## CuAl (211) (Pm-3m)
r²SCAN results
surface energy: 0.98 J m⁻²